Calculated properties

tetragonal ordered Cd0.5Zn0.5O (I-42d, #122) by LDA → theoretical band gap 0.00 eV
orthorhombic ordered Ga0.5Al0.5N (Pmn21, #31), under biaxial strain of -1.5% in the (001) plane by HSE06 → theoretical band gap 4.35 eV
rhombohedral indium aluminum arsenide In2Al5As7 (R3m, #160) by HSE06 → theoretical band gap 1.73 eV
tetragonal NbFr2SeCl5 (I4mm, #107) by r2SCAN → theoretical band gap 1.92 eV
SnPbTe2 (P4/mmm) by PBEsol → theoretical band gap 0.00 eV
Y2ScInN4 (Pmm2), -3.6% uniaxial strain along [001] by HSE06 → theoretical band gap 1.73 eV
monoclinic TaWAl2 intermetallic (Pm, #6) by HSE06 → theoretical band gap 0.00 eV
cubic LiRh2In intermetallic (Fm-3m, #225) by PBEsol+SOC → theoretical band gap 0.00 eV
orthorhombic dicesium selenide (Fdd2, #43) by r2SCAN → theoretical band gap 2.30 eV
trigonal calcium bismuth oxide CaBi2O6 (P-31m, #162), under biaxial strain of -0.5% in the (0001) plane by DSH → theoretical band gap 4.07 eV
monoclinic AuRb3CsI2Cl (Pm, #6) by r2SCAN → theoretical band gap 3.62 eV
trigonal ruthenium cobalt lead oxide RuCoPbO6 (P312, #149), pressurized to 2 GPa by HSE06 (remark: doubtful) → theoretical band gap 1.12 eV
tetragonal RhSn2 intermetallic (I4/mcm, #140), under biaxial strain of +2% in the (001) plane by HSE06 → theoretical band gap 0.00 eV [experiment: unstrained RhSn2 (C16, I4/mcm): band gap = 0 eV (a metal, no gap)]
rhombohedral ordered TlGaSe1.5Te0.5 (R3m, #160) by revPBE0 → theoretical band gap 0.95 eV
Ga2SnTe (I-42d) by r2SCAN → theoretical band gap 0.28 eV
hexagonal ScYCTe (P-6m2, #187) by HSE06 → theoretical band gap 0.00 eV